tetragonal ordered BaMg0.75Zn0.25 [P4/mmm] was studied in HSE06 hybrid DFT, where its volume per atom equals 40.3 A^3/atom.
Within DFT-LDA, monoclinic SnSbSe2 [P21/m] (-1% (001) biaxial strain) is found to have an electronic DOS in a window of about ±0.2 eV centered on the Fermi energy of 0.187 states/eV per atom.
trigonal TiCo2Si6 [P-3m1] (-2% (11-20) biaxial strain) was studied in r2SCAN meta-GGA, where its calculated band-gap energy equals 0.00 eV.
MoSi2-type Ti2Pd [I4/mmm] (+2.25% shear strain between [100] and [001]) was studied in BEEF-vdW, where its calculated band-gap energy equals 0.00 eV.
orthorhombic YAuOS [Cmme] (+1% (001) biaxial strain) was studied in HSE06 hybrid DFT (remark: doubtful), where its hole effective mass mh* harmonically averaged over directions equals 0.370 m0.
Within r2SCAN+rVV10, rhombohedral CdBi2S4 [R-3m] (under uniaxial strain of +1.5% in the [1-100] direction) is found to have a hole effective mass mh* harmonically averaged over directions of 1.401 m0, an energy difference ΔE with respect to the unstrained lattice of 1.271 meV per atom and an applied uniaxial stress (σ > 0 for tension) of 1.140 GPa.
Within HSE06 hybrid DFT, monoclinic NaLa2TlSe3S [C2/m] (C2/m-ordered, unlike-pair fraction 50%) is found to have a volume per atom of 30.2 A^3/atom.
W5Mo7 [P2/m] (+1% biaxial strain in the (001) plane) was studied in r2SCAN meta-GGA, where its a equals 5.527 angstrom, its b-axis lattice constant equals 4.523 angstrom, its c lattice constant equals 7.677 angstrom, its mass density equals 13.76 g cm⁻³, its average nearest-neighbor distance equals 2.717 angstrom and its shortest Mo–neighbor distance in the first coordination shell equals 2.716 angstrom.
Within r2SCAN-L, VSe5 [Cmcm] (no spin) (remark: doubtful: it includes the strain energy of another functional's geometry) is found to have a total energy referenced to the ferromagnetically initialised calculation of 320.8 meV per V atom.
A sheet of PuBr3 was studied in PBEsol+SOC, where its magnetic moment equals 1.17 μB per atom.
V7Ni [I4/mmm] was studied in MACE-MPA-0 (machine-learned potential), where its volume per atom equals 13.0 A^3/atom.
Within GGA-PBEsol, monoclinic PtGe6S2Se5 [C2/m] is found to have a mass density of 6.253 g cm⁻³, an average nearest-neighbor distance of 2.558 angstrom, an a of 12.96 angstrom, a b-axis lattice constant of 3.816 angstrom, a c lattice constant of 11.87 angstrom and a β angle of the conventional unit cell of 99.63 °.